[LDA] BiSbS3 (Cm) (remark: doubtful: it includes the strain energy of another functional's geometry): formation energy per atom = -0.3 eV atom⁻¹